Calculated properties

| Crystal | Symmetry | Theory | Remark | Result |
|---|---|---|---|---|
| Cu2InAlSe2S2 | P1, #1 | r²SCAN | signs depend on the cell's orientation | electrons' part of the Pockels coefficient (r41) 0.40 pm/V; electrons' part of the Pockels coefficient (r52) 0.39 pm/V; electrons' part of the Pockels coefficient (r63) 0.40 pm/V; electrons' part of the Pockels coefficient (r51) -1.40 pm/V; electrons' part of the Pockels coefficient (r11) -1.17 pm/V; electrons' part of the Pockels coefficient (r13) -1.39 pm/V |
| K3Na2LiTeO6 | Cc, #9 | r²SCAN | signs depend on the cell's orientation | electrons' part of the Pockels coefficient (r53) -0.10 pm/V; electrons' part of the Pockels coefficient (r11) -0.33 pm/V; electrons' part of the Pockels coefficient (r31) -0.10 pm/V; electrons' part of the Pockels coefficient (r51) 0.03 pm/V; electrons' part of the Pockels coefficient (r42) -0.01 pm/V; electrons' part of the Pockels coefficient (r21) 0.01 pm/V |
| TeSe2 | P2_1, #4 | r2SCAN and r2SCAN+rVV10 | signs depend on the cell's orientation | electrons' part of the Pockels coefficient (r22) 10.2 pm/V; electrons' part of the Pockels coefficient (r32) -6.38 pm/V; electrons' part of the Pockels coefficient (r12) 2.26 pm/V; electrons' part of the Pockels coefficient (r52) 2.13 pm/V; electrons' part of the Pockels coefficient (r61) 2.69 pm/V; electrons' part of the Pockels coefficient (r41) 2.56 pm/V |
| ZrPtGe | F-43m, #216 | r²SCAN | signs depend on the cell's orientation | electrons' part of the Pockels coefficient (r41) 1.76 pm/V |